Calculated properties

At the r²SCAN level, a Zn atom (bonded to 4 O; 3.81 Å from the defect) at an O vacancy holding one H (charge +1; as H on metal; the missing O was bonded to 1 In and 2 Ga; nearest metals Ga at 1.5 Å, Ga at 2.0 Å, In at 2.5 Å, In at 3.2 Å and Ga at 3.6 Å) in melt-quenched amorphous InGaZnO₄ (quench rate 3 K/ps) (remark: such values missed their lab check; a learned potential made the glass; includes a lasting rearrangement of the glass; the sign means little, as η is near 1) shows a ⁶⁷Zn quadrupole coupling constant (C_Q) of 22.2 MHz and an asymmetry parameter η of the electric field gradient tensor of 0.92.